compound & space group & case & theory & IP [eV] \\
\hline
ScCuSnSe2Te & Cmcm & (010) surface, 13.4 Å film & r²SCAN & 4.12 \\